We ran PET-MAD (a learned potential) on the Si(111)/SiO$_{2}$ interface (model A, ε = +5.0%) with Si hopping via O-Si⁴⁺-O around site 3 (θ(Si-O-Si) = 117°, 130°) and found that its formation energy with respect to the atom in crystalline silicon is 3.80 eV and its migration barrier is 1.81 eV. We ran PET-MAD (a learned potential) on the Si¹⁺–O–Si⁴⁺ hop of thallium in model A of the interface between (110) silicon and SiO$_{2}$ (crossing path 34, Si–O–Si bond angle of 164°) subjected to -3.8% strain and found that its formation energy with respect to the atom in crystalline silicon is 1.75 eV and its net energy change on hopping is 1.78 eV. We ran PET-MAD (a learned potential) on O hopping along Si²⁺-NH(for O)-Si²⁺ at a Si(001)/SiO2 interface, model A (across 10: Si-O-Si 139°) at +2.5% strain and found that its formation energy with respect to the atom in crystalline silicon is 2.56 eV and its migration barrier is 0.0571 eV. When the model B (001) Si/SiO$_{2}$ interface strained by -1.2% with P moving along Si³⁺-O-Si⁴⁺ (crossing site 2, Si-O-Si angle 125°) is calculated with DFT-HSE06, the formation energy with respect to the atom in crystalline silicon is 3.97 eV and the net energy change on hopping is 0.680 eV. We ran DFT-HSE06 on Ge migration along Si³⁺–O–Si⁴⁺ at the Si(110)/SiO$_{2}$ interface (model D, across bridge 28, Si–O–Si angle 158°) and found that its formation energy with respect to the atom in crystalline silicon is 4.39 eV, its net energy change on hopping is -0.166 eV and its migration barrier is 0.342 eV. We ran PET-MAD (a learned potential) on a single B jump along O-Si-O (central Si in the +4 oxidation state) at the SiO$_{2}$-on-Si(111) interface (model A, site no. 8, Si-O-Si bond angles 131° and 117°) and found that its formation energy with respect to the atom in crystalline silicon is 3.10 eV and its net energy change on hopping is -0.0673 eV. When Ar hopping along O-Si⁴⁺-O in large amorphous SiO2, model A (around 18: Si-O-Si 121° and 139°) is calculated with PET-MAD (a learned potential), the formation energy with respect to the atom in crystalline silicon is -6.45 eV and the net energy change on hopping is -0.199 eV.